Calculated properties

[ωB97X-D3(BJ)] the gas-phase ligand exchange GaH(CH3)2 + BH3 → GaH2(CH3) + BH2CH3: length of the first reactant's gallium–carbon bond undergoing reaction = 1.97 Å, Mayer bond order of the reacting Ga-C bond in the first reactant = 1.03, q(Ga) (Hirshfeld, reactant 1) = 0.47 e, length of the boron–hydrogen bond that reacts in the second reactant = 1.20 Å, B–H Mayer bond order in the second reactant (reacting bond) = 0.98, Hirshfeld charge of the boron atom in the second reactant = 0.18 e
[ωB97X-D3(BJ)] the transition state of the gas-phase protolysis Ga(C2H5)2(NH2) + NH3 → Ga(C2H5)(NH2)2 + C2H6, singlet path: interatomic distance R(Ga-C) of the cleaving bond = 2.26 Å, Ga-C Mayer bond order (breaking bond) = 0.50, interatomic distance R(H-N) of the cleaving bond = 1.31 Å, H-N Mayer bond order (breaking bond) = 0.41, interatomic distance R(Ga-N) of the incipient bond = 2.00 Å, Mayer bond order of the incipient Ga···N bond = 0.65
[ωB97X-D3(BJ)] reactant-complex minimum on the gas-phase potential energy surface for the protolysis Ga(CH3)3 + CH3CH(CH3)OH → Ga(CH3CH(CH3)O)(CH3)2 + CH4, singlet spin state: d(Ga–C) for the bond broken by the reaction = 1.99 Å, Mayer bond order of the Ga–C bond broken in the reaction = 1.00, d(H–O) for the bond broken by the reaction = 0.97 Å, Mayer bond order of the H–O bond broken in the reaction = 0.94, r_Ga–O (bond formed during the reaction) = 2.20 Å, Mayer bond order (MBO) of the Ga–O bond created during the reaction = 0.27